CuAuNi2 (space group P4/mmm, No. 123) / HSE06 hybrid DFT (remark: doubtful) / compression modulus: 130 GPa
Li2Na4PSb (space group Amm2, No. 38) / GGA-PBEsol / volume per atom: 23.6 A^3/atom
Hg2Mg2Se3Te (space group R3m, No. 160) / r2SCAN meta-GGA / volume per atom: 29.6 A^3/atom
NiFe2W (space group P4/mmm, No. 123), at 5 gigapascals / GGA-PBEsol / mean carrier speed at the Fermi energy: 2.717 10⁵ m/s / highest spin magnetic moment among all atomic sites: 0.000 Bohr magnetons
TiCrSn2O8 (space group Immm) / SOGGA / density of states within about 0.4 eV of the Fermi energy: 0.235 states/eV per atom / spin polarisation in the vicinity of the Fermi level: 99.94 % / highest spin magnetic moment among all atomic sites: 1.980 Bohr magnetons
InAsS (space group P21/m, No. 11), uniaxially strained by +2.4% along [100], zero transverse strain / BEEF-vdW (remark: without LO-TO splitting) / highest-frequency Γ mode without LO–TO splitting: 275 cm^-1
MgWS4 (space group P2/c), -4.5% biaxial strain in the (100) plane, other dimensions held / PET-MAD-S 1.6 (machine-learned potential) (remark: without LO-TO splitting) / highest-frequency Γ mode without LO–TO splitting: 498 cm^-1
SiAsS (space group P-1, No. 2), ε_[100] = +2.4%, uniaxial / HSE06+D3 / maximum first-shell bond length around arsenic: 2.468 Å / mean transverse strain ε_trans: -0.572 %